{"formula": "BaHfSiCl", "sg": "R3m", "xc": "PBEsol", "cell volume per atom [A^3/atom]": 25.2}
{"formula": "TiCo2Ni", "sg": "P4/mmm, no. 123", "case": "(100) in-plane biaxial strain of +0.8%", "xc": "PBEsol", "cell volume per atom [A^3/atom]": 11.2}
{"formula": "Mg2ZnCl6", "sg": "C2/m", "case": "+1% biaxial strain in the (001) plane", "xc": "PBE+D3(BJ)", "cell volume per atom [A^3/atom]": 22.1}
{"formula": "CoNiAl2", "sg": "P4/mmm, no. 123", "case": "under an applied pressure of 6 GPa", "xc": "PBE", "cell volume per atom [A^3/atom]": 11.5}
{"formula": "Mg4MnO5", "sg": "I4/mmm", "case": "-2% biaxial strain in the (001) plane", "xc": "PBEsol", "cell volume per atom [A^3/atom]": 9.4}
{"formula": "Sc3TiN4", "sg": "Pm-3m, no. 221", "xc": "PBE", "cell volume per atom [A^3/atom]": 11.0}
{"formula": "InAsO4", "sg": "P3121, no. 152", "xc": "PBEsol", "cell volume per atom [A^3/atom]": 15.1}
{"formula": "Sc2InGaO6", "sg": "Cm, no. 8", "case": "(001) in-plane biaxial strain of +1.2%", "xc": "SevenNet-0+D3(BJ) (machine-learned potential)", "cell volume per atom [A^3/atom]": 12.1}
{"formula": "CdMnSSe", "sg": "Cm", "xc": "PET-OMat-S (machine-learned potential)", "remark": "doubtful", "cell volume per atom [A^3/atom]": 26.0}
{"formula": "Li4Fe3NiO8", "sg": "R-3m, no. 166", "case": "(0001) in-plane biaxial strain of -2.4%", "xc": "PET-OMat-S (machine-learned potential)", "cell volume per atom [A^3/atom]": 8.9}
{"formula": "WAg", "sg": "Cmme", "xc": "PBEsol", "cell volume per atom [A^3/atom]": 16.2}
{"formula": "MgHgZn3S5", "sg": "R3m", "xc": "LDA", "cell volume per atom [A^3/atom]": 20.4}